Calculated properties

Calculations on an In atom (bonded to 6 O; 3.67 Å from the defect) at an O vacancy (charge +2; the missing O was bonded to 1 In, 1 Ga and 2 Zn; nearest metals In at 2.4 Å, Zn at 2.4 Å, Ga at 2.6 Å, Zn at 3.0 Å and Zn at 3.2 Å) in amorphous InGaZnO4 (cooled at 270 K/ps) with r2SCAN (remark: not checked against measurements; a learned potential made the glass; without the cell's charged background, about 0.2 eV higher per unit of positive charge; with the core hole its sign may differ) yield an initial-state In 1s core-level shift (CLS) from the mean In binding energy in the defect-free film of 0.04 eV and an initial-state ΔBE(In 1s) vs. the same atom without the defect of 0.15 eV.